DFT results

r2SCAN+rVV10 on rescaled r2SCAN geometries predicts that interstitial B in Ta2AlC in P63/mmc (B takes a site of C and pushes that atom out, under 1 bar each of B2H6 and H2, if no compound forms) (remark: not checked against measurements; the lowest interstitial has a host atom off its site, which may take a high barrier to reach; in the undisturbed crystal it would dissolve less, bind to vacancies more strongly and perhaps move faster) has a log₁₀ solubility of B (B/host atomic ratio) at 100 °C of -5.8.
LAK on r2SCAN geometries predicts that an O atom (bonded to 1 Ga and 2 Zn; 3.21 Å from the defect) at an O vacancy (charge 0; the missing O was bonded to 3 Ga; nearest metals Ga at 1.5 Å, Ga at 1.8 Å, Ga at 2.4 Å, Zn at 3.2 Å and Ga at 3.5 Å) in a-GaZnO (Ga:Zn = 5:1) (remark: such values missed their lab check; a learned potential made the glass) has a ¹⁷O quadrupolar coupling constant C_Q of 5.53 MHz.
HISS predicts that an O vacancy near the Al$_2$O$_3$/As-terminated GaAs(001) interface (in amorphous Al$_2$O$_3$, 2.5 Å from interface 1, where the upper (001) face of GaAs, terminated by As, meets Al$_2$O$_3$, with 3 bonds to Al) (remark: one site in one model; one charge is only metastable; the same calculation in HSE06 missed its lab check) has a trap energy E$_T$ − E$_V$ for the +1/0 transition, with respect to the GaAs valence band of -0.57 eV.
r2SCAN-D4/SMD//B3LYP-D4 with 12 explicit outer waters gives the solution-phase equilibrium [Y(C$_2$H$_6$O$_7$P$_2$)(H$_2$O)$_6$]⁺ ⇄ [Y(C$_2$H$_5$O$_7$P$_2$)(H$_2$O)$_6$] + H⁺ (solvent: water) (ligand, in any protonation state: 1-hydroxyethane-1,1-diphosphonate) (remark: the same calculation in ωB97M-V/SMD missed its lab check; the method's mean absolute error on like measurements is 2.6 log units) an ionisation constant pKa at 25 °C of 3.2.
optB88-vdW on rev-vdW-DF2 geometries predicts that an ordered monolayer of the carboxylic acid C12H24O2 (R-COOH → RCOO* + ½ H2, R = undecyl) on bare NiAl(110) surface (surface density 3.46 molecules per nm², 2 in each cell) (remark: this kind of calculation missed its lab check; such changes were mostly too negative; noisy by about 0.05 eV) has a Φ$_{coated}$ − Φ$_{uncoated}$ of -1.57 eV.
optB88-vdW on rev-vdW-DF2 geometries predicts that an ordered monolayer of the amine C10H6F17N (R-NH2 → RNH2*, R = 1H,1H,2H,2H-perfluorodecyl) on bare Cu$_2$O(111) surface (surface density 2.15 molecules per nm², 2 in each cell) (remark: this kind of calculation missed its lab check; such changes were mostly too negative; a non-stoichiometric surface may be more stable; includes a rearrangement of the surface) has a ΔΦ (vacuum level shift, no band bending) of -1.38 eV.
DD-PBE0 on HSE06 geometries gives the nitrogen-beryllium pair (N$_{C}$–Be$_{C}$) in diamond (carbon) (charge 0, spin 1/2, about Cs symmetry, nucleus: C with 4 C at 1.53 to 1.55 Å, 2.41 Å from the atom with the most spin) an isotropic ¹³C hyperfine coupling constant of 16.8 MHz, a dipolar ¹³C hyperfine coupling constant T (A∥ = a$_{iso}$ + 2T) of 4.72 MHz and a spin-up minus spin-down electron count in the atom's Voronoi cell of 0.033 electrons.
HSE06+D3(BJ) gives a regular Sn-Al bond with added 2 H near the interface of amorphous Al2O3 on SnO(001) (0.7 Å from interface 1 on the SnO side) (remark: one site in one model; shallow levels aren't counted; the passivant doesn't stay bonded at the defect; the defect moves or rebonds away from this site) a q (E$_{VBM}$ ≤ E$_F$ ≤ E$_{CBM}$, SnO) of 2 e.
r2SCAN+rVV10 predicts that single Mo atom on freestanding 1T-SnS$_2$ monolayer with one S vacancy in the top S layer (remark: not checked against measurements) has a trans-sheet penetration energy barrier measured from the deepest adsorption or binding site of 2.24 eV.
ωB97M-V/C-PCM//B3LYP-D4 gives the combined attack of H$_3$PO$_4$ and H$_3$O⁺ on a Si(OH)$_3$-OSiH$_3$ cluster representing SiO$_2$ with Si–O bond rupture in aqueous medium (3 additional explicit water molecules, 1 M preassociated etchant, associative pathway) (remark: this method missed its lab check) a G$_{rel}$ of the reactant complex (RC) at 25 °C, with the infinitely separated reactants set to zero of 24.0 kJ mol⁻¹, a G(TS1) − ΣG(isolated reactants) at 25 °C (Si–O bond formation and 2 H transfers) of 67.8 kJ mol⁻¹, a Gibbs free energy of the first intermediate (adduct) relative to the separated reactants at 25 °C of 59.5 kJ mol⁻¹, a ΔG‡(TS2, H transfer) measured from the separated reactants at 25 °C of 91.6 kJ mol⁻¹, a Gibbs energy ΔG of the 2nd intermediate (addition complex) relative to the infinitely separated reactants at 25 °C of 72.4 kJ mol⁻¹ and a ΔG(isolated reactants → TS3) at 25 °C with Si-O bond breaking and H transfer in TS3 of 74.3 kJ mol⁻¹.
r2SCAN gives an O vacancy holding two H (charge 0) in a-InGaO (In:Ga = 3:1) (remark: not checked against measurements; a learned potential made the glass; with the core hole its sign may differ) a ΔBE(O 1s) (initial state, with defect minus without for the same atoms, mean over O at r ≤ 4 Å from the defect, 8-site average) of 0.02 eV, an initial-state ΔE$_B$(O 1s) (mean for the defect's O neighbors within 4 Å, referenced to the same atoms in the defect-free cell, lowest of 8 sites) of -0.02 eV, an initial-state O 1s binding energy shift (averaged over O atoms within 4 Å of the defect, relative to the same atoms in the defect-free structure, maximum of 8 sites) of 0.07 eV and a spread (1σ) of the initial-state O 1s BE shift among 8 sites, each the average over O atoms within 4 Å of the defect, relative to the same atoms in the defect-free structure of 0.03 eV.
r2SCAN predicts that an unsupported (0001) film with a thickness of 3.1 nm, made of Pd$_2$Al$_3$ in P$\bar{3}$m1 (slab of 30 atomic layers cleaved to leave Al 1.02 Å above the underlying Pd plane on each face) (remark: this method missed its lab check on elements' work functions) has a WF of 4.35 eV.
r2SCAN gives a substitutional iridium impurity at the zirconium site in m-zirconium dioxide (N↑ − N↓ equivalent to 1 μB at q = -4 and 0 μB at q = -5) (remark: it has rearranged away from the named sites; one charge is never the lowest (negative U); the host also self-traps holes; such barriers missed their lab check, and real ones can be far lower) a Marcus-theory energy barrier to hole capture, initial charge -5 of 1.77 eV.
r2SCAN+rVV10 gives the reaction Si-H + HCl → Si-Cl + H2 of one molecule with one Si-H bond in hydrogenated amorphous silicon carbonitride (SiCN:H) with 21% H (modelled as Si46N32C26H28) (at one 1.49 Å bond picked for a low transition state and for a low product, with the attacked Si bonded to 1 H, 2 N and 1 C, and the leaving H to 1 Si, in the product) (remark: the glass is a bond-switching model) a Bader charge on the attacked Si atom of 2.94 e and a Bader charge on the Cl atom of the molecule of -0.78 e.
LAK on r2SCAN geometries gives an O atom (neighbours Ga at 1.79 Å (which has 3 O), Zn at 1.92 Å (4 O), In at 2.22 Å (6 O); 2.28 Å from the defect) at an O vacancy holding one H (charge +1; as H on metal; the missing O was bonded to 1 In, 1 Ga and 1 Zn; nearest metals Ga at 1.9 Å, In at 2.1 Å, Zn at 2.2 Å, Ga at 3.5 Å and Zn at 3.6 Å) in amorphous In-Ga-Zn-O (In:Ga:Zn = 1:4:1) (remark: such values missed their lab check; a learned potential made the glass) a ¹⁷O quadrupolar coupling constant C_Q of 5.03 MHz and an asymmetry η$_Q$ of the quadrupole coupling tensor of 0.52.
ωB97M-V//ωB97X-D3(BJ) gives gaseous SbH2(NEt2) (name: (diethylamido)dihydridoantimony) (remark: the ion is at best metastable) a Sb 5p character of the excess-electron orbital in the relaxed anion of 59 %, a N 2p character of the excess-electron orbital in the relaxed anion of 17 %, a H 1s character of the excess-electron orbital in the relaxed anion of 13 %, a proportion of the added electron's orbital lying outside the occupied shells of the free atoms at the optimized anion geometry of 5 % and an RMS radius of the excess-electron orbital in the relaxed anion of 2.2 Å.
DD-r2SCAN predicts that a substitutional carbon impurity at the oxygen site in hexagonal lanthana in P$\bar{3}$m1 (net magnetization 0 μB (q = +6), 1 μB (q = +5), metastable geometry for q = +6) (remark: one charge is never the lowest (negative U); an unsure charge correction; such values missed their lab check) has a vertical emission energy for radiative electron capture at charge state +6 of 1.16 eV and a vertical optical transition energy for electron ionization at q = +5 of 5.14 eV.
PBEsol gives the band of the rock of CH2 bonded to two C (mixed with the skeletal bend at Ir bonded to four C and two O; Ir-C stretch of CH bonded to two C and Ir; the 5th highest in wavenumber of 5 such; one mode per cell) at the reacting site after the step O-H* + Ir(EtCp)(cod) → O-Ir(cod)* + EtCpH (cod = 1,5-cyclooctadiene) on alpha-cristobalite SiO$_2$ (101) surface carrying 4.9 × 10¹⁴ single silanols/cm² (1.6 nm² supercell) (remark: not checked against measurements; another conformer than in r2SCAN+rVV10; the product may have lower forms; less sure, as it couples to atoms that were held; rough, from few k-points) an in-plane IR intensity per cell (x + y) of 1.2 km/mol.
transition-state theory on r2SCAN+rVV10 gives the reaction Si-O + H2S → Si-SH + H-O of one molecule with one Si-O bond in amorphous HfSiO$_4$ network (local environment of one typical 1.66 Å bond: 4 O around the attacked Si, 1 Si and 2 Hf around the leaving O, whose remaining bonds make 100° and 101° with that bond) (remark: not checked against measurements; a learned potential made the glass; leaves out any barrier to the bond's final parting; a higher saddle may lie on the way; no tunnelling or back reaction) a log10 of the attempt frequency in s⁻¹ at 25 °C, including the zero-point energy factor of 13.4, a log10 of the attempt frequency in s⁻¹ at 400 °C, including the zero-point energy factor of 12.8 and a log10 of the attempt frequency in s⁻¹ at 900 °C, including the zero-point energy factor of 12.7.
harmonic transition-state theory on rev-vdW-DF2 predicts that the reaction Ti(HN(CH3)2)(N(CH3)2)2Cp(NH)* → Ti(N(CH3)2)2Cp(NH)* + HN(CH3)2* on N/Ti-terminated TiN(100) (remark: this method missed its lab check on barriers; only an estimate, as no saddle converged) has a log₁₀ of the forward rate constant k$_f$ (s⁻¹) at 200 °C of 12.3, a log₁₀ of the forward rate constant k$_f$ (s⁻¹) at 300 °C of 12.6, a log₁₀ of the forward rate constant k$_f$ (s⁻¹) at 400 °C of 12.8 and a log₁₀(k_−1/s⁻¹), reverse step, per site with θ = 1 for each reacting adsorbate, T = 300 °C of 7.0.
TASK on r2SCAN geometries predicts that InSb (F-43m) with Sn on 3.12% of the Sb sites (4.5×10²⁰ cm⁻³) (periodic array of neutral dopants, at the undoped r2SCAN+rVV10 lattice, no spin-orbit coupling) (remark: the same calculation in HSE06 missed its lab check) has a calculated ΔE$_g$ (undoped host, same hole density, jellium background) of 0.003 eV, an increase in the absorption threshold energy on adding the same number of holes to the undoped host in jellium of 0.410 eV, a hole optical mass in the jellium-doped pure host at equal carrier density of 0.364 m0 and an unscreened plasma energy of the undoped host at the same hole concentration with a jellium background of 1.31 eV.
RPBE gives a single Cu adatom on the Al(111) surface (remark: the same calculation in r2SCAN+rVV10 missed its lab check on barriers) an E$_a$ for hopping along the fast-diffusion direction of 0.043 eV.
PBE0-D3(BJ)//ωB97X-D3(BJ) predicts that the gas-phase dissociative ionization e⁻ + Sb(NMe2)2 → Sb(NMe2) + NMe2⁺ (rearranged) + 2 e⁻ (remark: not checked against measurements; a ground state's spin is unsure) has a thermodynamic energy threshold E$_{thr}$ at 0 K of 7.88 eV.
r2SCAN predicts that a Zn atom (with a share of the trapped electrons; neighbours O at 1.95, 2.00 and 2.07 Å; nearest metal Ga at 2.41 Å; 4.01 Å from the defect) at interstitial H (charge -1; as a hydroxyl; nearest metals Zn at 2.2 Å, Zn at 2.4 Å, Zn at 2.4 Å, Zn at 2.5 Å and Zn at 2.6 Å) in a-GaZnO (Ga:Zn = 1:2) (remark: not checked against measurements; a learned potential made the glass; metals trap two of the electrons, and in HSE06 such forms are almost never as stable as charge +1; includes a lasting rearrangement of the glass; without the cell's charged background, about 0.2 eV higher per unit of positive charge; with the core hole its sign may differ) has a Zn 1s BE shift (initial state only) vs. mean Zn BE of the defect-free film of 0.27 eV and a defect-induced initial-state shift in the Zn 1s binding energy of the same atom of 0.51 eV.